## clean platinum (111) surface, inhibitor layer of pyridine (bound by pyridine → C5H4N* + ½ H2), 1.67 nm² surface unit cell
optB88-vdW//r2SCAN+rVV10 results
remark: r2SCAN+rVV10 missed its lab check on layers' densities and losses
saturation coverage, until sites run out or further molecules gain over 1.1 eV less than the first: 4.2 molecules per nm²

## OH-terminated amorphous Al2O3 (7.2 OH nm⁻²), inhibitor layer of FC6H4NH2 (bound by FC6H4NH2 + OH* → C6H5NF* + H2O), 1.11 nm² surface unit cell
rev-vdW-DF2//r2SCAN+rVV10 results
remark: r2SCAN+rVV10 missed its lab check on layers' densities and losses; one patch of a glass that a learned potential made; the full layer is unfavourable at 200 °C and 100 Pa; the slab has a lower form
saturation coverage, until sites run out or further molecules gain over 0.5 eV less than the first: 3.6 molecules per nm²

## OH-terminated amorphous SiO2 (4.1 OH nm⁻²), inhibitor layer of hexanethiol (bound by HexSH + OH* → C6H13S* + H2O), 1.45 nm² surface unit cell
rev-vdW-DF2//r2SCAN+rVV10 results
remark: r2SCAN+rVV10 missed its lab check on layers' densities and losses; one patch of a glass that a learned potential made; the full layer is unfavourable at 200 °C and 100 Pa; the slab has a lower form; this layer may not form
saturation coverage, until sites run out or further molecules gain over 0.7 eV less than the first: 3.4 molecules per nm²

## OH-terminated amorphous HfO2 (6.7 OH nm⁻²), inhibitor layer of benzotriazole (bound by benzotriazole + OH* → C6H4N3* + H2O), 1.19 nm² surface unit cell
optB88-vdW//r2SCAN+rVV10 results
remark: r2SCAN+rVV10 missed its lab check on layers' densities and losses; one patch of a glass that a learned potential made
saturation coverage, until sites run out or further molecules gain over 0.5 eV less than the first: 4.2 molecules per nm²

## bare Cu(111), inhibitor layer of 1-hexene (bound by BuCHCH2 → C6H11* + ½ H2), 1.48 nm² cell
optB88-vdW//r2SCAN+rVV10 results
remark: r2SCAN+rVV10 missed its lab check on layers' densities and losses; the full layer is unfavourable at 200 °C and 100 Pa
saturation coverage, until sites run out or further molecules gain over 0.5 eV less than the first: 2.7 molecules per nm²

## clean ruthenium (0001) surface, inhibitor layer of N,N-dimethylaniline (bound by PhNMe2 → C8H10N* + ½ H2), 1.57 nm² surface unit cell
r2SCAN+rVV10 results
remark: this method missed its lab check on layers' densities and losses
saturation coverage, until sites run out or further molecules gain over 2.0 eV less than the first: 1.9 molecules per nm²

## clean tungsten (110) surface, inhibitor layer of methoxytrimethylsilane (bound by SiMe3(OMe) → SiC4H11O* + ½ H2), 1.48 nm² surface unit cell
r2SCAN+rVV10 results
remark: this method missed its lab check on layers' densities and losses; a molecule has in effect broken
saturation coverage, until sites run out or further molecules gain over 0.9 eV less than the first: 2.7 molecules per nm²

## amorphous Ta2O5 with 4.7 OH per nm², inhibitor layer of butylphosphonic acid (bound by BuPO3H2 + OH* → PC4H10O3* + H2O), 1.27 nm² cell
r2SCAN+rVV10 results
remark: this method missed its lab check on layers' densities and losses; one patch of a glass that a learned potential made; sensitive to the site; the slab has a lower form
saturation coverage, until sites run out or further molecules gain over 1.2 eV less than the first: 4.7 molecules per nm²